crystal  space group  case  functional  result
Ca2V2O7  P-1  +1% biaxial strain in the (001) plane  r²SCAN  static k value 15.0
ordered AlP₀.₅As₀.₅  R3̄m, no. 166  -  r²SCAN  density 2.954 g cm⁻³; average nearest-neighbour interatomic distance 2.391 Å; a-axis length 3.944 Å; c-axis lattice parameter 40.03 Å; mean Al-site bond distance (CN = 4) 2.477 Å